First-principles data

At the HSE06 hybrid DFT level, Ga on Zr's site in monoclinic ZrO2 (P21/c) (net spin 2 μB at charge +1 and 1 μB at charge 0, in a metastable form at charge +1) (remark: the same atoms are lower as another defect; the host also self-traps holes; such energies were too low in their lab check) shows a vertical excitation energy from the VBM to the defect level, initial charge state +1 of 1.64 eV. According to DD-r2SCAN, the V$_{N}$-B$_{Si}$ complex in beta-silicon nitride (on N bonded to 3 Si at 1.73 Å on average, magnetization 1 μB per cell at charge -1 and 0 μB per cell at charge -2) (remark: one charge is never the lowest (negative U); the pair isn't bound at some charges; such values missed their lab check) has an E$_{abs}$ for electron photoemission to the conduction band from q = -2 (vertical) of 3.85 eV and an E$_{em}$ for hole capture at q = -2 (vertical, if radiative) of 3.10 eV.